DFT results

ordered Hf0.5Zr0.5SSe in #156 | r²SCANh | calculated min. direct gap: 2.003 eV
ordered Cd0.5Zn0.5Te in #156, +1.5% uniaxial strain along [11-20] | PBE | calculated min. direct gap: 0.579 eV